## N vacancy with 2 F atoms added near the interface between HfO2 and GaN(0001), 1.5 Å deep in GaN, interface 1, Ga-face (0001) GaN/HfO2
HISS results
remark: one site in one model; not checked against measurements
passivation energy gain relative to 2 free F atoms (positive = bound), for charge 0 both with and without the added atoms: 9.59 eV
passivation energy gain relative to 2 free F atoms (positive = bound), for charge -1 both with and without the added atoms: 9.44 eV

## O-vacancy–2F complex near the interface of an orthorhombic Hf0.5Zr0.5O2(100) layer on amorphous Al2O3, d_int = 0.0 Å (in a-Al2O3, from interface #1)
r²SCAN results
remark: one site in one model; a lower electronic state wasn't relaxed; not checked against measurements
passivation energy gain relative to 2 free F atoms (positive = bound), for charge -2 both with and without the added atoms: 12.47 eV